ZrNi4Zn2Ge in P4/mmm by DFT-PBEsol => cell volume per atom 13 Å³ per atom
FeNiF6 in R-3 by DFT-r2SCAN => a-axis length 4.949 Å, mass density 4.086 g/cm^3, average distance from each atom to its closest neighbor 1.888 Å